| Crystal | Case | Functional | Remark | Result |
|---|---|---|---|---|
| bilayer of GaSe-type In2SSe (S-In-In-Se from the bottom) in AbbA AccA stacking | bottom-up stacking notation, uppercase anions | r2SCAN+rVV10 | not checked against measurements | total energy relative to AbbA BaaB stacking 84.04 meV per unit cell; d_int (distance between the layers' facing atomic planes) 3.817 Å; potential step (top vacuum minus bottom vacuum) 371.8 mV |
| bilayer of GaSe-type In2SSe (S-In-In-Se from the bottom) on InSe in AbbA AccA stacking | registry given bottom first, anions in caps, strained to a shared lattice constant a | HSE06-D3(BJ) on r2SCAN+rVV10 geometries | not checked against measurements; sensitive to the layer spacing, which this method didn't relax | total energy relative to AbbA BaaB stacking 129.46 meV per unit cell |
| bilayer of GaSe-type GaInS2 (S-Ga-In-S from the bottom) midway between AbbA BaaB and AbbA CbbC stacking | bottom-up stacking notation, uppercase anions | optB86b-vdW | not checked against measurements | total energy relative to AbbA BaaB stacking 14.69 meV per unit cell; d_int (distance between the layers' facing atomic planes) 3.155 Å; potential step (top vacuum minus bottom vacuum) -668.3 mV |
| two GaSe-type InS layers stacked antiparallel in the AbbA CbbC sequence | bottom-up stacking notation, uppercase anions | rev-vdW-DF2 | not checked against measurements | total energy relative to AbbA BaaB stacking -3.12 meV per unit cell; d_int (distance between the layers' facing atomic planes) 2.877 Å; interlayer shear phonon frequency with the layers treated as rigid 16.3 cm⁻¹; layer-breathing mode (LBM) frequency for rigid layers 25.7 cm⁻¹ |
| bilayer of GaSe-type Ga2SSe (S-Ga-Ga-Se from the bottom) on GaS in AbbA AccA stacking | registry given bottom first, anions in caps, strained to a shared lattice constant a | r2SCAN+rVV10 | not checked against measurements | total energy relative to AbbA BaaB stacking 66.24 meV per unit cell; d_int (distance between the layers' facing atomic planes) 3.824 Å; potential step (top vacuum minus bottom vacuum) 215.0 mV |
| bilayer of GaSe-type In2SeTe (Se-In-In-Te from the bottom) on GaSe-type In2SeTe (Te-In-In-Se from the bottom) in AbbA AccA stacking | bottom-up stacking notation, uppercase anions | r2SCAN+rVV10 | not checked against measurements | total energy relative to AbbA BaaB stacking 102.03 meV per unit cell; d_int (distance between the layers' facing atomic planes) 3.919 Å |
| bilayer of GaSe-type Ga2SSe (Se-Ga-Ga-S from the bottom) on GaSe with its upper layer shifted 1/6 of the cell's long diagonal from AbbA AccA stacking | sites lettered from the bottom, anions in capitals, strained to a common lattice, AbbA BaaB is at 1/3 | r2SCAN+rVV10 | not checked against measurements | total energy relative to AbbA BaaB stacking 39.61 meV per unit cell; d_int (distance between the layers' facing atomic planes) 3.671 Å; potential step (top vacuum minus bottom vacuum) -222.1 mV |
| an antiparallel bilayer of GaSe-type InTe midway between AbbA BaaB and AbbA CbbC stacking | sites lettered from the bottom, anions in capitals | HSE06-D3(BJ) on r2SCAN+rVV10 geometries | not checked against measurements; sensitive to the layer spacing, which this method didn't relax | total energy relative to AbbA BaaB stacking 30.83 meV per unit cell |